Calculations on the (130) surface of Cr3CAs (Cmcm) (ending in As over 3 Cr) with r²SCAN yield a direction-averaged surface stress (tensile positive) of 2.1 N/m.
Calculations on AlAuTa2(101) (#139) (a half-occupied layer of Au termination above Ta) with r²SCAN yield a direction-averaged surface stress (tensile positive) of 2.7 N/m.
With r²SCAN, we obtain for cubic Laves phase Co2Zr(110) (a half-occupied layer of Co termination above ZrCo) a direction-averaged surface stress (tensile positive) of 1.7 N/m.
Calculations on diantimony triselenide(110) (#43) (SbSe termination above Se) with r²SCAN+rVV10 yield a direction-averaged surface stress (tensile positive) of -0.4 N/m.
Calculations on the (101) surface of YZn3 (Pnma) (ending in Zn over Y) with r²SCAN yield a direction-averaged surface stress (tensile positive) of 0.6 N/m.
Calculations on the (100) surface of Pt3Si (Pnma) (ending in 2 Pt over Si, 2 Pt and Si) with r²SCAN yield a direction-averaged surface stress (tensile positive) of 0.3 N/m.
Calculations on the (100) surface of Pb2Ti3O8 (C2/m) (ending in Pb over O) with r²SCAN+rVV10 yield a direction-averaged surface stress (tensile positive) of 0.7 N/m.
With r²SCAN, we obtain for the (110) surface of Fe3Pt (Fm-3m) (ending in Fe3Pt over Fe3Pt) a direction-averaged surface stress (tensile positive) of 2.7 N/m.
Calculations on NiPTa(100) (#62) (Ta termination above Ni) with r²SCAN yield a direction-averaged surface stress (tensile positive) of -1.3 N/m.
With r²SCAN, we obtain for AlC2V3(10-10) (#194) (0.5 Al (out of VAl) termination above V (out of VC), C (out of VC), VAl0.5 (out of VAl) and VC) a direction-averaged surface stress (tensile positive) of 1.8 N/m.
Calculations on cubic Laves phase Ir2Sc(110) (a half-occupied layer of Ir termination above ScIr) with r²SCAN yield a direction-averaged surface stress (tensile positive) of 2.5 N/m.
Calculations on CeGa2(10-11) (#191) (Ga termination above Ce) with r²SCAN yield a direction-averaged surface stress (tensile positive) of 0.8 N/m.
With r²SCAN+rVV10, we obtain for Bi2O4Sr(201) (#12) (Bi termination above O) a direction-averaged surface stress (tensile positive) of 0.1 N/m.
With r²SCAN, we obtain for AlIrO4(100) (#65) (O termination above AlIrO2) a direction-averaged surface stress (tensile positive) of 2.9 N/m.
With r²SCAN, we obtain for Au2Gd5Sb(101) (#140) (a half-occupied layer of Gd termination above Gd and Au) a direction-averaged surface stress (tensile positive) of 0.7 N/m.
With r²SCAN, we obtain for Fe3Ir(111) (#225) (a half-occupied layer of Fe termination above Fe and Ir) a direction-averaged surface stress (tensile positive) of 0.6 N/m.
Calculations on AgZr2(001) (#139) (a half-occupied layer of Ag termination above Zr) with r²SCAN yield a direction-averaged surface stress (tensile positive) of 1.8 N/m.
Calculations on In3RbS5(101) (#10) (a half-occupied layer of Rb termination above Rb and S) with r²SCAN+rVV10 yield a direction-averaged surface stress (tensile positive) of 0.1 N/m.
Calculations on the (011) surface of CuSnSbS4 (Imma) (ending in half a plane of Sn over Cu) with r²SCAN yield a direction-averaged surface stress (tensile positive) of 0.3 N/m.
Calculations on Mg2Rh3Te(11-20) (#164) (Mg2Rh3Te termination above Mg2Rh3Te) with r²SCAN yield a direction-averaged surface stress (tensile positive) of 2.8 N/m.
With r²SCAN, we obtain for Heusler MnNi2Sn(100) (#225) (a half-occupied layer of Ni termination above MnSn) a direction-averaged surface stress (tensile positive) of 0.0 N/m.
With r²SCAN, we obtain for β-nickel diarsenide(010) (As termination above Ni) a direction-averaged surface stress (tensile positive) of 0.7 N/m.
With r²SCAN, we obtain for the (01-1) surface of In2O(PO4) (P-1) (ending in O over O) a direction-averaged surface stress (tensile positive) of 0.1 N/m.
Calculations on HfOTi2(021) (#65) (Ti termination above HfO) with r²SCAN yield a direction-averaged surface stress (tensile positive) of 1.9 N/m.
With r²SCAN, we obtain for B6Nb2Ta(10-10) (#191) (a half-occupied layer of TaNb2 termination above 3 B) a direction-averaged surface stress (tensile positive) of 3.3 N/m.
Calculations on BiS4Sc6(001) (#63) (a half-occupied layer of Sc termination above S, Sc, S and Sc) with r²SCAN yield a direction-averaged surface stress (tensile positive) of 0.2 N/m.
Calculations on ordered ZnTe0.5Se0.5(102) (#122) (Zn termination above Zn2Te2Se2) with r²SCAN+rVV10 yield a direction-averaged surface stress (tensile positive) of 0.4 N/m.
Calculations on the (101) surface of Cu3Sn (I4/mmm) (ending in half a plane of Cu over Cu and Sn) with r²SCAN yield a direction-averaged surface stress (tensile positive) of 0.8 N/m.
With r²SCAN, we obtain for ordered TiGe1.5Si0.5(010) (#51) (a half-occupied layer of TiGeSi termination above TiGe2) a direction-averaged surface stress (tensile positive) of 2.1 N/m.
Calculations on caustic potash(11-2) (#14) (H termination above O) with r²SCAN yield a direction-averaged surface stress (tensile positive) of 0.3 N/m.
Calculations on Al2Ca3P4(10-1) (#15) (Al termination above CaP) with r²SCAN yield a direction-averaged surface stress (tensile positive) of 0.2 N/m.
Calculations on orthorhombic thallium monoiodide(001) (a half-occupied layer of TlI termination above TlI) with r²SCAN+rVV10 yield a direction-averaged surface stress (tensile positive) of 0.1 N/m.